formula  symmetry  case  method  shortest H-P interatomic distance [Å]  shortest H-Mo interatomic distance [Å]  distance between the H atom and the closest P site of the perfect lattice [Å]  H jump distance [Å]
MoP  P-6m2  H migration by the interstitial mechanism, at the highest saddle for diffusion in three dimensions, H next to 1 P and 2 Mo  r2SCAN  1.48  1.78  1.20  1.73